Compound & Symmetry & System & Functional & Remark & Result \\
\hline
dissociative ionization of gas-phase AlH2I by electron impact to give AlH2⁺ + I + 2e⁻ & - & - & CCSD(T)//ωB97X-D3(BJ) & not checked against measurements & minimum energy thermochemically required for the reaction at 0 K 10.68 eV \\
intermediate in the aqueous cleavage of the Si-Si bond of SiH2(SiH3)-SiH3 (a cluster model of silicon) by HF2⁻ with NH4⁺ & - & 3 further explicit waters, etchant at 1 mol/L, its parts already together, associative path; at this point: adduct & B3LYP-D4/C-PCM & - & length of the Si–Si bond to the leaving group 2.345 Å; Si–F bond distance (new bond) 1.944 Å; angle between the newly formed bond and the leaving-group bond 90 deg \\
Ag diffusion along the Σ9 (221)[1-10] symmetric tilt grain boundary in fcc Au & - & - & RPBE & the same calculation in r2SCAN missed its lab check; may depend on the cell's width & Em of the Ag interstitial/interstitialcy along [1-10] 0.42 eV \\
Ta(CH3O)4 adsorbed on Si-terminated TaSi2(10-12) & - & - & rev-vdW-DF2 & - & Bader charge on the adsorbate (net) -0.22 e; Δφ on adsorption at 1.53 nm² per adsorbate -1.07 eV; upper end of the adsorbate's harmonic vibrational spectrum 3024 cm-1 \\
hydrogenated amorphous silicon carbide (SiC:H) with 42% H (modelled as Si40C44H60) & - & reaction Si-Si + NH3 → Si-NH2 + H-Si of one molecule with one Si-Si bond, at one 2.39 Å bond picked for a low product, with the attacked Si bonded to 1 H, 2 C and 1 Si, and the leaving Si to 2 C and 2 Si at angles of 95°, 115° and 130° to the bond & transition-state theory on r²SCAN+rVV10 & not checked against measurements; the glass is a bond-switching model; other bonds change too; may be several orders of magnitude too high; no tunnelling or back reaction & decadic logarithm of the rate coefficient in s⁻¹ for a molecule in the site neighbouring the bond at 25 °C -41.4; log10 of the number of reactions per bond per second at 25 °C when equilibrated with the gas at 1 bar -49.1 \\
antipolar Pbca-HfO2 with 6.25% of the host cations replaced by silicon & - & coherent with the (001) plane of the polar phase at -2% biaxial strain, in its own most stable orientation, one SQS supercell (Hf30Si2O64) & HSE06 on r²SCAN+rVV10 geometries & not checked against measurements & relative energy (polar Pca2_1 film = 0) -2.3 meV per formula unit \\
Ru(0001) fully covered with fcc-site H & - & C atom (in C9H24NO3Si, which has no bond to the surface; bonded to 2 H, O and C; 4.1 Å above the adsorbate-free surface's top heavy atom; one of 2 alike) of reacted (3-aminopropyl)triethoxysilane (turned into C9H24NO3Si (with H from the slab, with no bond to the surface)), surface concentration Γ = 0.63 nm⁻² & r²SCAN+rVV10 & other products may be lower & minimum C–H bond length 1.09 Å; distance from C to its farthest bonded H neighbor 1.10 Å; r(C-O) 1.44 Å; C-C bond distance 1.51 Å \\
the reaction MoF6* + Zn* → MoF5* + ZnF* on Mo(110) & - & - & harmonic transition-state theory on RPBE//rev-vdW-DF2 & an adsorbed state has a lower form, perhaps behind a barrier; only an estimate, as no saddle converged; further bonds break past the saddle & log10 of the site-normalized forward rate constant in s⁻¹ at unit coverages, 200 °C 10.4; log10 of the site-normalized forward rate constant in s⁻¹ at unit coverages, 300 °C 11.0; log10 of the site-normalized forward rate constant in s⁻¹ at unit coverages, 400 °C 11.5 \\
Ga,Ta-codoped polar orthorhombic Hf0.5Zr0.5O2 (Pca2₁) with 12.5% Ga and 12.5% Ta on the cation sites & - & fully relaxed, single Hf12Zr12Ga4Ta4O64 SQS & DFT-HSE06 & the polar phase is strongly distorted & average clamped static dielectric constant 33.3; low-frequency dielectric constant along [100], the long axis, at constant strain 18.7; constant-strain static dielectric constant, b-axis component 36.3; εc at fixed strain (static, polar axis) 45.0 \\
MoSi2 & #139 & random distribution of Ge on the Si sublattice, defect-to-lattice-site ratio 12.2:100, corresponding to 18% of the silicon positions & DFT-PBEsol & - & d_min(Ge–Ge) 2.64 Å; closest Ge···Mo contact 2.58 Å; closest Ge···Si contact 2.60 Å; d_min(Mo–Mo) 3.16 Å; closest Mo···Si contact 2.55 Å; d_min(Si–Si) 2.55 Å \\
GaF3(01-12) with one added GaF3 unit & - & added Ga atom (originally bonded to 6 F) carrying 3 Cl (the surface has 3 F fewer), 2.01 nm² cell & r²SCAN+rVV10 & - & Bader charge of the Ga atom 1.86 e; sum of the Bader charges of the ligands -1.58 e; Δz of the Ga atom (positive outward) 0.35 Å; minimum Ga-surface bond length 1.90 Å; remaining surface coordination of the Ga atom, ligands excluded 2 \\
tetragonal SrTiO3 & - & vacancy-vacancy pair (V_O–V_Sr), charge 0, on the O site with 2 Ti at 1.96 Å and 4 Sr at 2.67 to 2.85 Å, atom: Ti with 5 O at 1.78 to 1.97 Å, 2.1 Å from the defect & r²SCAN ΔSCF & such values missed their lab check, which had only other elements & Ti 2p core-electron binding energy shift (ΔCEBE) relative to the pristine lattice -0.24 eV; Ti 2p initial-state CLS vs. defect-free bulk -0.35 eV; core-hole screening component of the titanium 2p XPS chemical shift vs. the defect-free crystal 0.11 eV \\
single gas-phase pair of neutral Ne and Si atoms & - & lowest-energy state found, with respect to the isolated atoms & scalar-relativistic PBE0 & not checked against measurements & pair potential V(r) at r = 0.1 Å 10474.2 eV; pair potential V(r) at r = 0.125 Å 7357.2 eV; pair potential V(r) at r = 0.15 Å 5440.7 eV; pair potential V(r) at r = 0.2 Å 3253.6 eV; pair potential V(r) at r = 0.25 Å 2066.5 eV; pair potential V(r) at r = 0.3 Å 1367.5 eV \\
C occupying Si sites at the coincidence-lattice interface of tetragonal WSi2(110) against Ti-terminated TiN(111) & - & interfacial solute density of one atom per 0.71 nm², 4:9 surface cells in coincidence at 0.2°, TiN side strained by 1.2% and 0.4% & RPBE & not checked against measurements; an idealized interface, with no sites tried inside the TiN; the solute relaxes over 1 Å off that site & min E_seg vs. substitutional solute in bulk WSi2 (E_seg < 0: segregation favored) -1.85 eV \\
ZnInGaO4 & #160 & Ga-site W (W_Ga) & r²SCAN with HSE06 band edges & an unsure finite-size correction & ZPL energy for hole capture by the +2 charge state 2.15 eV; dFC (hole capture, initial charge state +2) 0.94 eV; mean phonon energy ħω for hole capture at q = +2 80 meV; lower bound on the Huang–Rhys factor S for hole capture in charge state +2 11.8; classical barrier for nonradiative hole capture in charge state +2 0.38 eV; emission linewidth at 300 K for hole capture by the +2 charge state 0.68 eV \\
the gas-phase dissociative electron attachment e⁻ + Me2NNH2 → CH3N(CH2)NH2 + H⁻ & - & parent molecule: 1,1-dimethylhydrazine & ωB97M-V//ωB97X-D3(BJ) & not checked against measurements & minimum energy thermochemically required for the reaction at 0 K 3.14 eV \\
clean W(110) & - & full inhibitor layer of butylphosphonic acid (bound by BuPO3H2 → PC4H10O3* + ½ H2), 1.48 nm² supercell, coverage of 5.4 molecules/nm² & r²SCAN+rVV10 & its electronic state is in doubt; some protons have moved & mean O-W bond length to the surface 2.17 Å; mean Bader (QTAIM) charge of a molecule's largest adsorbed fragment -0.71 e; change in the cell's dipole moment from the uninhibited surface (positive if its positive end points outward) 2.18 e Å \\
layered hexagonal (held flat) AlN with Mg on 4.17% of the cation sites and V on 2.08% of the cation sites & - & stress-free, one quasi-random Al45Mg2VN48 cell & r²SCAN+rVV10 & not checked against measurements & ΔE relative to wurtzite 185.1 meV per formula unit \\
Cl substituting for Co at the coincidence interface of Si-terminated CoSi2(111) with Ti(0001) & - & one solute atom per 0.86 nm², matched at 7:12 surface cells, rotated by 10.9°, Ti strained by -2.2% and -2.2% & DFT-PBEsol & the same calculation in r2SCAN missed its lab check; an idealized interface, with no sites tried inside the Ti; the partner has distorted; the fracture surfaces are metastable; a lower, rearranged form isn't counted; the interface was relaxed in a higher electronic state; the conductor would break within itself first & Δ(2γ_int) per solute atom in the Rice-Wang model, solute on the CoSi2 fracture surface (negative = embrittling) -2.81 eV \\
amorphous HfO2 with 6.7 OH/nm² & - & reaction O-[C3H7Cl2Si]* + Hf(NMe2)4 → O-Hf(NMe2)3* + [C3H7Cl2Si]NMe2* (Hf(NMe2)4 = tetrakis(dimethylamido)hafnium) at a full inhibitor layer of trichloro(propyl)silane (bound by Si(nPr)Cl3 + H* → SiC3H7Cl2* + HCl; 2.5 per nm²), less one molecule per cell,, lateral cell area: 1.19 nm² & optB88-vdW//r²SCAN+rVV10 & not checked against measurements; a higher saddle may lie on the way; an unconfirmed saddle; one patch of a glass that a learned potential made & apparent activation energy relative to the separated reactants -0.54 eV; activation barrier relative to the adsorbed state 0.74 eV \\
interstitial N at the metastable form of the coincidence interface of NiAl(110) with N-terminated wurtzite AlN(000-1) & - & interfacial solute density of one atom per 0.93 nm², 8:11 surface cells in coincidence at 12.4°, AlN side strained by 3.7% and -2.7% & DFT-r2SCAN & not checked against measurements; an idealized interface, with no sites tried inside the AlN; the clean interface may be only metastable & E_seg,min (bulk interstitial reference in NiAl, negative = bound) -1.72 eV \\
reaction [V(H2O)6]³⁺ + Cl⁻ ⇌ [VCl(H2O)5]²⁺ + H2O in aqueous solution & - & - & ωB97M-V/SMD//B3LYP-D4 with 12 explicit outer waters & this method missed its lab check; the method's mean absolute error on like measurements is 1.8 log units & lg K for complex formation at 25 °C -1.9; standard Gibbs free energy of reaction at 25 °C 10.6 kJ/mol \\
TiAl & #123 & unsupported Ø 0.45 nm nanowire with [001] axial orientation, made, indices of the four-atom cell, 4 atoms per repeat, as Al2Ti2, 300 K, current along the wire & RPBE on rescaled r²SCAN geometries & not checked against measurements & ballistic electrical conductance for a chemical potential shift of -0.2 eV 1.88 G₀; ballistic electrical conductance for a chemical potential shift of -0.1 eV 1.51 G₀; ballistic electrical conductance for a chemical potential shift of +0.1 eV 2.12 G₀; ballistic electrical conductance for a chemical potential shift of +0.2 eV 3.65 G₀ \\
single gas-phase pair of neutral Li and I atoms & - & lowest-lying state found, unrestricted orbitals & scalar-relativistic PBE0 & unlike r2SCAN's & N↑ − N↓ at 0.1 Å separation 0.00 \\
MgO with a hydroxylated (111) face carrying bridging OH at an areal density of 13.1 nm⁻² & - & surface Mg atom (bonded to 5 O; 1.1 Å below the adsorbate-free surface's top heavy atom; one of 3 alike) beside the adsorbed product of the step OH* + EtSH → SEt* + H2O, surface concentration Γ = 1.09 nm⁻² & r²SCAN ΔSCF on r²SCAN+rVV10 geometries & its lab check passed, but had no case like this; the product may have lower forms & Mg 2p3/2 BE shift from the substrate signal 0.20 eV; initial-state Mg 2p3/2 chemical shift referenced to the substrate signal 0.19 eV; Mg 2p3/2 core-level shift from the substrate line (final-state part only) 0.01 eV \\
decomposition of adsorbed CCHCH2CC to adsorbed CCH2CHC and adsorbed atomic carbon on the Ir(111) surface & - & - & RPBE//rev-vdW-DF2 & not checked against measurements & energy change of the surface reaction, each species adsorbed on its own -0.26 eV \\
AlN & - & Al-site P (P_Al), charge +1, spin 1/2, about Cs symmetry, nucleus: N with 1 P at 1.75 Å and 3 Al at 1.93 to 1.96 Å, 1.75 Å from the atom with the most spin & DFT-HSE06 & this charge is never the stable one & p-projected spin magnetization within the atom's PAW sphere 0.038 electrons \\
gas-phase reaction InH2(iBu) → InH2 + iBu & - & - & PBE0-D3(BJ) & not checked against measurements & bond dissociation enthalpy (BDE) at 298 K 244.3 kJ/mol; reaction entropy change at 298 K, 1 bar 173 J/(mol K) \\
SiCl3 adsorbed on Ni/Si-terminated NiSi(111) & - & - & rev-vdW-DF2 & this method missed its lab check & formation energy (gas-phase references: HCl, SiH4, H2) -3.54 eV \\
gas-phase reaction MnCl(CO)5 → MnCl(CO)4 + CO & - & - & PBE0-D3(BJ) & - & Mn-C bond length to the leaving ligand in the reactant 1.858 Å; overall Wiberg-Mayer bond order between the leaving ligand and the rest of the complex 0.70; relaxed force constant of the dissociating bond 222 N/m; sum of Bader atomic charges over the leaving ligand in the reactant -0.08 e; vertical bond dissociation energy, electronic energy only 162 kJ/mol \\
an O vacancy near the interface of amorphous SiO2 on amorphous InGaZnO4 & - & 0.1 Å into the amorphous SiO2 from interface 2, total charge 0, reaction: the O vacancy + H2 → 2 H on its cations & HISS + transition-state theory with a kT/h prefactor & one path at one site in one model; not checked against measurements & order of magnitude, log10(k/s⁻¹), of the forward rate with zero-point vibrational energy correction at 125 °C -4.3; order of magnitude, log10(k/s⁻¹), of the forward rate with zero-point vibrational energy correction at 400 °C 3.0; common logarithm of the zero-point-corrected back-reaction rate in s⁻¹ at 125 °C -17.4; common logarithm of the zero-point-corrected back-reaction rate in s⁻¹ at 400 °C -4.8 \\
anatase TiO2 & #141 & Ti-site Cu (Cu_Ti), charge +2, spin 5/2, about Cs symmetry, nucleus: O with 1 Cu at 1.96 Å and 2 Ti at 2.10 to 2.32 Å, 1.96 Å from the atom with the most spin & DFT-HSE06 & a lower, rearranged state exists & principal component of A(¹⁷O) with the smallest absolute value -2.85 MHz; principal component of A(¹⁷O) with the second-largest magnitude 11.1 MHz; largest-magnitude principal value of the ¹⁷O hyperfine tensor -69.2 MHz; core spin-polarisation contribution to A_iso(¹⁷O) 26.8 MHz \\